Simulation summary

At the r²SCAN+rVV10 level, Sr8As5H (space group I-4) shows an ab-plane hole mass of 0.97 m_e and a hole effective mass along the c axis of 1.4 m_e.
According to r²SCAN+rVV10, NaAgPbCl4 (space group No. 74) has a hole effective mass along the c axis of 2.0 m_e, a hole eff. mass (b direction) of 3.9 m_e and a m*h,a of 5.8 m_e.
At the r²SCAN+rVV10 level, Cs3Y2PuTe6 (space group No. 12) shows a hole mass 5° off the a-axis of 0.27 m_e, a hole eff. mass (b direction) of 0.87 m_e and a hole effective mass at 5° from the normal to the ab plane of 3.5 m_e.
At the r2SCAN level, InAsO3 (space group No. 160) shows an ab-plane hole mass of 2.2 m_e and a hole effective mass along the c axis of 4.6 m_e.
According to r²SCAN+rVV10, C11H16O8 (space group No. 4) has a m*h,a of 3.9 m_e and a hole eff. mass (b direction) of 5.4 m_e.
At the r²SCAN+rVV10 level, KCu2IBr2 (space group No. 11) shows a hole effective mass at 6 degrees from the crystallographic c direction of 1.8 m_e, a hole eff. mass (b direction) of 3.9 m_e and a mh* (6° from a*) of 21 m_e.
According to r2SCAN, Ca2ZnP2 (space group P63/mmc) has an ab-plane hole mass of 0.80 m_e and a hole effective mass along the c axis of 1.8 m_e.
At the r²SCAN+rVV10 level, C14H6AgN7O3 (space group No. 8) shows a mh* (7° from a*) of 0.84 m_e.